First-principles data

r2SCAN+rVV10 predicts that the reaction In(CH3)3(g) → In(CH3)2* + CH3* (dissociative adsorption; In(CH3)2 goes to the Ge rest atom and CH3 to the Ge adatom) at an adatom and the nearest rest atom (bare Ge and bare Ge) on clean (111) surface of germanium in its 2×2 adatom reconstruction (lateral cell area of 1.66 nm²) has a d(In–Ge) at the TS (bond formed) of 2.76 Å, a d(C–Ge) at the TS (bond formed) of 2.55 Å, a R(In-C) in the transition-state geometry, bond broken of 2.37 Å and a ν_i(TS), lower bound of 248 cm⁻¹.